When I-42d MgGeP2(101) on I-42d AgAlS2(101), fit 2 is calculated with r²SCAN+rVV10, the shortest interatomic distance across the interface is 2.39 Å.
When the ZnCdS (Zn fraction 0.9375)–GaAsP (P fraction 0.6875) heterointerface, coherently strained to (110)-oriented Al$_{0.9375}$Ga$_{0.0625}$P is calculated with HSE06 + spin-orbit coupling (remark: this method failed a lab check: barrier for electrons), the conduction band lineup (GaAs$_{0.3125}$P$_{0.6875}$ measured from Zn$_{0.9375}$Cd$_{0.0625}$S) is 0.140 eV.
When the In$_{0.3125}$Al$_{0.6875}$As$_{0.75}$Sb$_{0.25}$–InGaAs (In fraction 0.75) heterointerface, coherently strained to (001)-oriented InP is calculated with HSE06 + spin-orbit coupling, the conduction band lineup (In$_{0.75}$Ga$_{0.25}$As measured from In$_{0.3125}$Al$_{0.6875}$As$_{0.75}$Sb$_{0.25}$) is -0.947 eV, the valence band lineup (In$_{0.3125}$Al$_{0.6875}$As$_{0.75}$Sb$_{0.25}$ measured from In$_{0.75}$Ga$_{0.25}$As) is -0.063 eV, the computed E$_{g}$(In$_{0.3125}$Al$_{0.6875}$As$_{0.75}$Sb$_{0.25}$) is 1.458 eV and the computed E$_{g}$(In$_{0.75}$Ga$_{0.25}$As) is 0.448 eV.
We ran r²SCAN+rVV10 on orthorhombic V$_{2}$B$_{3}$(010) deposited on cubic Ti$_{3}$InN(100) and found that its work per unit area to separate the interface into two free surfaces is 6.56 J/m², its shortest interatomic distance across the interface is 2.00 Å and its ΔΦ (V$_{2}$B$_{3}$ relative to Ti$_{3}$InN) is 0.56 eV.